Relaxed structures from a DFT study of these cases:
- the reaction Fe(py)* + pyridine(g) → Fe(py)2* (py = pyridine) at a top Fe atom (originally bonded to 5 Cl) on FeCl2(10-14)
- the reaction Fe(py)2* + 2 Cl* → Fe vacancy + FeCl2(py)2(g) (py = pyridine) at a top Fe atom (originally bonded to 5 Cl) on FeCl2(10-14)
- the reaction Fe* + 2 Cl* → Fe vacancy + FeCl2(g) at a top Fe atom (originally bonded to 5 Cl) on FeCl2(10-14)
- the reaction Fe* + 2 Cl* + 2 pyridine(g) → Fe vacancy + FeCl2(py)2(g) (py = pyridine) at a top Fe atom (originally bonded to 5 Cl) on FeCl2(10-14)
- the etch reaction FeCl2(s) + 2 pyridine(g) → FeCl2(py)2(g) (py = pyridine) of bulk FeCl2 (C2/m)
- a top Fe atom (originally bonded to 5 Cl) carrying 1 py (py = pyridine) on FeCl2(10-14)
- a top Fe atom (originally bonded to 5 Cl) carrying 2 py (py = pyridine) on FeCl2(10-14)

They can include metastable forms and reference structures, such as a clean host or a free molecule. Learned potentials proposed many of the starting structures, and made any amorphous part.

A slab (C10Cl48Fe24H10N2, net moment 96 μB), relaxed in r2SCAN+rVV10 with the first 18 atoms held:
94
Lattice="12.7054 0 0 4.7494 11.7843 0 0 0 27.5" pbc="T T F"
Cl 12.694 0.236 6
Cl 2.897 2.197 6.006
Cl 5.807 4.163 6.002
Cl 8.714 6.128 6.001
Cl 11.624 8.093 6
Cl 14.535 10.052 6.007
Cl 7.803 0.85 6.391
Cl 10.709 2.814 6.392
Cl 13.62 4.779 6.391
Cl 3.822 6.742 6.392
Cl 6.731 8.708 6.392
Cl 9.64 10.672 6.392
Fe 10.369 0.434 6.54
Fe 13.275 2.403 6.539
Fe 3.48 4.364 6.538
Fe 6.388 6.33 6.539
Fe 9.296 8.295 6.538
Fe 12.207 10.258 6.539
Fe 7.798 0.944 8.846
Fe 10.724 2.912 8.844
Fe 13.617 4.903 8.841
Cl 10.18 0.474 8.924
Cl 5.427 1.394 8.936
Cl 13.101 2.447 8.92
Cl 8.323 3.372 8.9
Cl 3.293 4.422 8.919
Cl 11.219 5.345 8.863
Cl 6.188 6.363 8.923
Fe 3.81 6.869 8.866
Cl 14.127 7.327 8.905
Cl 9.102 8.323 8.919
Fe 6.708 8.806 8.904
Cl 12.016 10.292 8.922
Fe 9.616 10.761 8.857
Cl 4.339 9.262 8.959
Cl 7.243 11.207 8.963
Cl 10.719 2.971 11.323
Cl 13.597 4.967 11.313
Fe 11.152 5.358 11.325
Cl 7.798 0.999 11.356
Cl 3.041 1.929 11.383
Fe 8.295 3.392 11.367
Cl 5.854 3.871 11.437
Cl 8.705 5.801 11.362
Cl 3.792 6.929 11.37
Fe 14.069 7.341 11.4
Cl 11.599 7.759 11.386
Cl 6.735 8.836 11.408
Cl 9.606 10.824 11.354
Fe 5.393 1.435 11.464
Fe 4.319 9.326 11.523
Cl 14.522 9.727 11.459
Fe 7.164 11.266 11.522
Cl 4.826 11.63 11.491
Fe 8.717 5.884 13.749
Fe 3.086 1.808 13.753
Cl 13.434 2.55 13.798
Cl 8.315 3.383 13.827
Fe 5.866 3.789 13.781
Cl 11.085 5.347 13.79
Fe 11.64 7.84 13.767
Fe 14.619 9.721 13.838
Cl 5.559 1.373 13.92
Cl 13.96 7.21 13.898
Cl 7.384 11.349 13.942
Cl 4.132 9.151 13.983
Cl 6.478 6.022 14.396
Cl 9.432 8.037 14.514
Cl 12.375 9.994 14.455
Cl 10.246 0.226 14.785
Cl 3.689 3.852 14.762
Fe 12.08 1.468 15.216
H 13.222 4.071 16.206
N 11.402 3.094 16.318
H 9.494 2.318 16.445
H 4.375 10.476 16.361
N 0.652 0.477 16.476
C 12.199 4.15 16.557
H 1.848 2.158 16.659
C 10.108 3.181 16.673
C 5.296 10.939 16.687
C 1.789 1.092 16.851
C 11.742 5.309 17.157
C 6.32 10.191 17.241
C 9.574 4.315 17.258
H 12.426 6.134 17.309
H 6.195 9.122 17.348
C 2.853 0.414 17.413
H 8.518 4.343 17.495
C 10.402 5.401 17.506
C 7.499 10.826 17.602
H 3.753 0.956 17.67
H 10.007 6.309 17.945
H 8.33 10.262 18.007

A slab (C10Cl48Fe24H10N2, net moment 96 μB), relaxed in r2SCAN+rVV10 with the first 18 atoms held:
94
Lattice="12.7054 0 0 4.7494 11.7843 0 0 0 27.5" pbc="T T F"
Cl 12.694 0.236 6
Cl 2.897 2.197 6.006
Cl 5.807 4.163 6.002
Cl 8.714 6.128 6.001
Cl 11.624 8.093 6
Cl 14.535 10.052 6.007
Cl 7.803 0.85 6.391
Cl 10.709 2.814 6.392
Cl 13.62 4.779 6.391
Cl 3.822 6.742 6.392
Cl 6.731 8.708 6.392
Cl 9.64 10.672 6.392
Fe 10.369 0.434 6.54
Fe 13.275 2.403 6.539
Fe 3.48 4.364 6.538
Fe 6.388 6.33 6.539
Fe 9.296 8.295 6.538
Fe 12.207 10.258 6.539
Fe 7.82 0.943 8.841
Fe 13.614 4.903 8.838
Cl 10.195 0.473 8.922
Cl 5.433 1.397 8.933
Cl 13.087 2.453 8.92
Fe 10.707 2.923 8.854
Cl 8.319 3.368 8.896
Cl 3.29 4.424 8.917
Cl 11.213 5.353 8.871
Cl 6.191 6.361 8.923
Fe 3.812 6.87 8.865
Cl 14.127 7.328 8.908
Cl 9.107 8.317 8.919
Fe 6.709 8.801 8.906
Cl 12.013 10.296 8.922
Fe 9.612 10.757 8.857
Cl 4.34 9.262 8.959
Cl 7.245 11.202 8.957
Cl 7.831 1.003 11.345
Cl 3.003 1.915 11.329
Cl 10.697 2.976 11.338
Cl 13.598 4.966 11.309
Fe 11.161 5.355 11.326
Fe 5.375 1.403 11.424
Fe 8.246 3.371 11.387
Cl 5.827 3.861 11.426
Cl 8.688 5.766 11.4
Cl 3.797 6.932 11.368
Fe 14.073 7.344 11.401
Cl 11.602 7.759 11.395
Cl 6.739 8.839 11.405
Cl 9.601 10.798 11.353
Fe 4.328 9.329 11.522
Cl 14.529 9.731 11.467
Fe 7.178 11.284 11.525
Cl 4.829 11.629 11.499
Fe 3.105 1.808 13.689
Cl 5.565 1.38 13.832
Cl 13.465 2.578 13.807
Fe 5.969 3.86 13.771
Cl 11.099 5.361 13.8
Fe 8.746 5.918 13.785
Fe 11.676 7.856 13.773
Fe 14.651 9.702 13.842
Cl 8.321 3.388 13.885
Cl 13.988 7.198 13.893
Cl 7.393 11.361 13.943
Cl 4.163 9.146 13.988
Cl 9.47 8.085 14.501
Cl 12.431 9.981 14.522
Cl 3.734 3.932 14.567
Cl 6.566 6.058 14.551
Cl 10.276 0.247 14.76
Fe 12.106 1.481 15.21
H 13.252 4.073 16.215
N 11.431 3.101 16.33
H 4.372 10.49 16.352
N 0.667 0.48 16.474
H 9.523 2.328 16.467
C 12.23 4.157 16.566
H 1.879 2.147 16.665
C 10.139 3.191 16.689
C 5.299 10.942 16.679
C 1.81 1.081 16.852
C 11.776 5.319 17.162
C 6.316 10.18 17.226
C 9.606 4.328 17.27
H 12.462 6.143 17.31
H 6.18 9.112 17.326
C 2.867 0.389 17.412
H 8.551 4.36 17.507
C 10.436 5.416 17.51
C 7.501 10.801 17.59
H 3.772 0.921 17.673
H 10.042 6.327 17.943
H 8.328 10.226 17.988

A slab (C10Cl48Fe24H10N2, net moment 96 μB), relaxed in r2SCAN+rVV10 with the first 18 atoms held:
94
Lattice="12.7054 0 0 4.7494 11.7843 0 0 0 27.5" pbc="T T F"
Cl 12.694 0.236 6
Cl 2.897 2.197 6.006
Cl 5.807 4.163 6.002
Cl 8.714 6.128 6.001
Cl 11.624 8.093 6
Cl 14.535 10.052 6.007
Cl 7.803 0.85 6.391
Cl 10.709 2.814 6.392
Cl 13.62 4.779 6.391
Cl 3.822 6.742 6.392
Cl 6.731 8.708 6.392
Cl 9.64 10.672 6.392
Fe 10.369 0.434 6.54
Fe 13.275 2.403 6.539
Fe 3.48 4.364 6.538
Fe 6.388 6.33 6.539
Fe 9.296 8.295 6.538
Fe 12.207 10.258 6.539
Fe 7.795 0.947 8.846
Fe 10.728 2.912 8.849
Fe 9.621 10.767 8.849
Cl 10.176 0.477 8.926
Cl 5.422 1.405 8.925
Cl 13.102 2.443 8.922
Cl 8.329 3.375 8.896
Cl 3.289 4.418 8.919
Fe 13.617 4.896 8.856
Cl 11.228 5.338 8.887
Cl 6.191 6.362 8.92
Fe 3.811 6.864 8.866
Cl 14.126 7.317 8.923
Cl 9.106 8.328 8.916
Fe 6.707 8.807 8.894
Cl 12.021 10.296 8.922
Cl 7.239 11.214 8.935
Cl 4.334 9.257 8.951
Cl 10.718 2.972 11.343
Cl 13.6 4.95 11.347
Cl 9.606 10.841 11.329
Cl 7.782 1.006 11.355
Fe 5.372 1.452 11.448
Cl 3.01 1.947 11.378
Fe 8.289 3.391 11.356
Cl 5.852 3.884 11.415
Fe 11.163 5.349 11.368
Cl 8.72 5.802 11.353
Cl 3.801 6.916 11.365
Fe 14.081 7.333 11.421
Cl 11.606 7.747 11.396
Cl 6.744 8.836 11.384
Fe 4.329 9.319 11.512
Cl 14.535 9.717 11.495
Fe 7.152 11.272 11.466
Cl 4.814 11.629 11.47
Fe 3.03 1.827 13.744
Fe 8.717 5.934 13.724
Cl 8.282 3.407 13.817
Fe 5.835 3.823 13.761
Fe 11.657 7.872 13.771
Cl 5.526 1.407 13.904
Cl 11.079 5.375 13.862
Cl 13.975 7.225 13.904
Fe 14.665 9.71 13.889
Cl 7.401 11.34 13.862
Cl 13.351 2.433 14.017
Cl 4.191 9.12 13.961
Cl 6.481 6.05 14.393
Cl 12.39 10.025 14.428
Cl 9.421 8.094 14.464
Cl 3.635 3.902 14.669
Cl 10.366 0.027 15.1
H 10.242 3.046 15.439
Fe 12.344 1.071 15.484
C 10.608 3.247 16.438
H 4.876 10.048 16.451
N 1.056 0.103 16.584
H 2.167 1.844 16.749
C 5.804 10.547 16.698
H 9.233 4.836 16.825
C 2.198 0.764 16.861
N 11.619 2.479 16.865
C 6.937 9.831 17.043
H 6.891 8.75 17.064
C 3.366 0.117 17.218
C 10.047 4.242 17.221
C 8.118 10.514 17.294
H 4.264 0.695 17.391
H 9.03 9.976 17.519
C 12.098 2.676 18.101
H 12.909 2.026 18.409
C 10.548 4.448 18.497
C 11.592 3.647 18.946
H 10.134 5.219 19.134
H 12.011 3.771 19.936

A slab (C10Cl48Fe24H10N2, net moment 96 μB), relaxed in r2SCAN+rVV10 with the first 18 atoms held:
94
Lattice="12.7054 0 0 4.7494 11.7843 0 0 0 27.5" pbc="T T F"
Cl 12.694 0.236 6
Cl 2.897 2.197 6.006
Cl 5.807 4.163 6.002
Cl 8.714 6.128 6.001
Cl 11.624 8.093 6
Cl 14.535 10.052 6.007
Cl 7.803 0.85 6.391
Cl 10.709 2.814 6.392
Cl 13.62 4.779 6.391
Cl 3.822 6.742 6.392
Cl 6.731 8.708 6.392
Cl 9.64 10.672 6.392
Fe 10.369 0.434 6.54
Fe 13.275 2.403 6.539
Fe 3.48 4.364 6.538
Fe 6.388 6.33 6.539
Fe 9.296 8.295 6.538
Fe 12.207 10.258 6.539
Fe 7.772 0.957 8.843
Fe 10.74 2.912 8.835
Cl 10.162 0.485 8.924
Cl 5.393 1.409 8.936
Cl 13.11 2.427 8.919
Cl 8.324 3.388 8.883
Cl 3.295 4.405 8.919
Fe 13.62 4.874 8.854
Cl 11.236 5.338 8.887
Cl 6.203 6.369 8.918
Fe 3.82 6.857 8.861
Cl 14.128 7.288 8.903
Cl 9.116 8.33 8.922
Fe 6.721 8.813 8.905
Cl 4.346 9.26 8.937
Cl 12.001 10.301 8.924
Fe 9.607 10.769 8.862
Cl 7.25 11.217 8.974
Cl 7.749 1.013 11.331
Cl 10.72 2.977 11.316
Fe 8.276 3.416 11.32
Cl 13.602 4.914 11.345
Cl 3.822 6.913 11.345
Cl 5.855 3.912 11.384
Fe 11.156 5.345 11.375
Cl 8.741 5.847 11.361
Fe 14.101 7.284 11.393
Cl 6.747 8.841 11.403
Cl 14.515 9.666 11.359
Cl 9.603 10.865 11.38
Fe 5.37 1.493 11.461
Cl 2.988 1.949 11.505
Cl 11.631 7.733 11.451
Fe 4.327 9.337 11.476
Cl 4.86 11.645 11.469
Fe 7.183 11.265 11.56
Cl 10.158 0.315 13.736
Cl 8.327 3.429 13.73
Fe 5.854 3.876 13.748
Fe 8.795 5.895 13.732
Fe 14.651 9.666 13.727
Fe 11.723 7.803 13.841
Cl 5.536 1.49 13.947
Fe 2.981 1.86 13.888
Cl 11.147 5.311 13.877
Cl 14.042 7.172 13.888
Cl 4.169 9.159 13.904
Cl 7.393 11.37 14.012
Cl 6.545 6.042 14.441
Cl 3.601 4.037 14.502
Cl 9.498 8.051 14.496
Cl 12.518 9.901 14.699
Cl 13.445 2.369 14.924
Fe 11.588 1.128 15.258
H 8.707 0.958 16.112
N 10.255 2.316 16.32
H 6.082 11.57 16.399
C 8.977 1.936 16.494
H 11.642 3.828 16.534
N 16.742 11.317 16.48
H 14.725 10.866 16.628
C 10.609 3.552 16.711
C 5.292 10.89 16.69
C 15.728 10.496 16.812
C 8.024 2.761 17.065
H 7.007 2.406 17.164
C 5.575 9.635 17.199
C 9.708 4.441 17.27
C 15.931 9.231 17.328
H 6.607 9.329 17.307
C 8.391 4.042 17.451
H 10.04 5.436 17.537
H 15.077 8.604 17.549
C 4.527 8.783 17.514
H 7.659 4.724 17.866
H 4.718 7.782 17.88
